Simulation summary

MoO₂I₂* → MoO₂I* + I* on Mo(110) already carrying 10.7 × 10¹⁴ O adatoms/cm², 1.12 nm² surface supercell | harmonic transition-state theory on RPBE//rev-vdW-DF2 (remark: the layer rearranges into a higher form than its reference, and a lower one may exist; the layer has a lower arrangement that the search missed; the barrier may be far too high, as the path may not begin at the reactant's lowest pose; no saddle was found on the path) | log10 of the site-normalized backward rate constant in s⁻¹ at unit coverages, 300 °C: 5.1
reaction TiCpCl3* + Si* → TiCpCl2* + SiCl* on Si-terminated C49-TiSi2(021) (axes a < c < b) | harmonic transition-state theory on rev-vdW-DF2 (remark: this method missed its lab check on barriers; the surface itself rearranges; a lower path, on which other bonds change too, may exist; the barrier may be too low, as DFT didn't follow the whole path) | log10 of the site-normalized backward rate constant in s⁻¹ at unit coverages, 300 °C: -5.4
reaction Ru(CH2CHCH2)2(cod)* → Ru(CH2CHCH2)(CH2CCH2)(cod)* + H* on Ru(0001), cod: 1,5-cyclooctadiene | harmonic transition-state theory on r2SCAN+rVV10//rev-vdW-DF2 (remark: the same calculation in rev-vdW-DF2 missed its lab check on barriers; a bond is so stretched that an adsorbate may be little more than its pieces; it probably has a faster way to split) | log10 of the site-normalized backward rate constant in s⁻¹ at unit coverages, 300 °C: -11.4
H loss from adsorbed CH₃CHC to give CH₂CHC* and H* on β-Mo₂N(001) with Mo/N termination | harmonic transition-state theory on RPBE//rev-vdW-DF2 (remark: the program warned about an electronic state) | log10 of the site-normalized backward rate constant in s⁻¹ at unit coverages, 300 °C: 5.7
Cl–H bond scission in HCl* to give Cl* and H* on Si-terminated tetragonal MoSi₂(112) in the presence of 9.7 preadsorbed F per nm², 1.24 nm² surface supercell | harmonic transition-state theory on optB88-vdW//rev-vdW-DF2 (remark: the same calculation in rev-vdW-DF2 missed its lab check on clean surfaces' barriers; the surface itself rearranges; the layer rearranges into a higher form than its reference, and a lower one may exist; may include a further rebuilding of the surface) | log10 of the site-normalized backward rate constant in s⁻¹ at unit coverages, 300 °C: 2.6
the reaction BH3* + Cl* → BH2* + HCl* on Rh(111) precovered with 4.0 Cl per nm², 1.01 nm² cell | harmonic transition-state theory on optB88-vdW//rev-vdW-DF2 (remark: the same calculation in rev-vdW-DF2 missed its lab check on clean surfaces' barriers; an adsorbed state may be short-lived; only an estimate, as no saddle converged) | log10 of the site-normalized backward rate constant in s⁻¹ at unit coverages, 300 °C: 12.1